formula	space group	system	theory	remark	result
germanium diselenide	I-42d	biaxial ε∥ = +2.4%, (001) plane	r2SCAN	-	harmonic mean of the directional hole effective masses 0.534 m_e; E_strained − E_unstrained 1.498 meV/atom; avg. in-plane stress (+ = tension) 0.361 GPa
C14H18Au2Cl4N2	C2/m	biaxial ε∥ = +0.75%, (001) plane	rVV10	-	harmonic mean of the directional hole effective masses 1.338 m_e; E_strained − E_unstrained 0.122 meV/atom; avg. in-plane stress (+ = tension) 0.232 GPa
MoWSSe3	P21/m	at 1 GPa	r2SCAN+D3(BJ)	-	harmonic mean of the directional hole effective masses 0.812 m_e
rhombohedral potassium niobate	-	(11-20) in-plane biaxial strain of -4.5%, no out-of-plane cell relaxation	PBEsol	doubtful	harmonic mean of the directional hole effective masses 1.370 m_e
PtSnZrS6	P3m1	-	rev-vdW-DF2	-	harmonic mean of the directional hole effective masses 1.315 m_e
B7NAs6	I-4m2	-	GFN1-xTB (tight binding)	-	harmonic mean of the directional hole effective masses 0.253 m_e
Ca4O2TeSe	Amm2	-	SG4	-	harmonic mean of the directional hole effective masses 0.380 m_e
potassium tetrachloroaurate	P21/c	-	LDA	doubtful	harmonic mean of the directional hole effective masses 2.375 m_e
ScInLi2SSe3	P1	at the lattice parameters of Li2InAlSSe3	PBEsol	doubtful	harmonic mean of the directional hole effective masses 0.962 m_e
Hg3SnS4	P-43m	-	r2SCAN	-	harmonic mean of the directional hole effective masses 0.918 m_e
Ca3BaSe4	Imma	-	EV93	-	harmonic mean of the directional hole effective masses 0.533 m_e
Al3AgAs2Se2	P-4m2	-	HLE17	doubtful	harmonic mean of the directional hole effective masses 0.499 m_e
Sn2SiGeO8	Pmma	-	PBEsol	-	harmonic mean of the directional hole effective masses 1.395 m_e
SrHgGeSe4	Ama2	at 1 GPa	HLE16	-	harmonic mean of the directional hole effective masses 0.864 m_e
TiHfCd2O6	R3	ε_[0001] = +3%, uniaxial	mBJ	doubtful	harmonic mean of the directional hole effective masses 2.128 m_e
Mg6Cd2S5Te3	P3m1	biaxial ε∥ = +0.5%, (0001) plane	r2SCAN+rVV10	-	harmonic mean of the directional hole effective masses 0.380 m_e
PtMnO4	C2/m	-	r2SCAN+D3(BJ)	doubtful	harmonic mean of the directional hole effective masses 1.768 m_e
C12H12N2S2	P-1	at 3 GPa	r2SCAN+D3(BJ)	-	harmonic mean of the directional hole effective masses 1.468 m_e
Li3PSe4	Pmn21	-0.8% biaxial strain in the (010) plane	PBEsol	doubtful	harmonic mean of the directional hole effective masses 1.245 m_e
Cu2C2N2TeSe	P3m1	-	vdW-DF3-opt1	-	harmonic mean of the directional hole effective masses 0.403 m_e
MoZn2O4	C2/c	-	r2SCAN	doubtful: the cell may not be fully relaxed	harmonic mean of the directional hole effective masses 0.367 m_e
vanadium pentoxide	C2/c	at the lattice parameters of Ta2O5	r2SCAN	-	harmonic mean of the directional hole effective masses 1.980 m_e
In2Pb2O5	Immm	-	PBEsol	doubtful	harmonic mean of the directional hole effective masses 1.965 m_e
ScGaN2	P-3m1	-	LDA	doubtful	harmonic mean of the directional hole effective masses 0.352 m_e